1. Si28B6P4O75 glass (a borophosphosilicate with Si, B and P in the atomic proportions 14:3:2), reaction B-O + H2S → B-SH + H-O of one molecule with one B-O bond, at one 1.36 Å bond picked for a low product, with the attacked B bonded to 3 O, and the leaving O to 1 B and 1 Si at an angle of 149° to the bond, with the molecule beside it, before it reacts: r²SCAN+rVV10 (remark: the glass is a bond-switching model) atoms-in-molecules (AIM) charge on the B undergoing attack 2.44 e, partial charge (Bader) on the leaving O -1.63 e, Bader charge of the sulfur from the molecule 0.07 e, Bader charge of the transferred hydrogen 0.02 e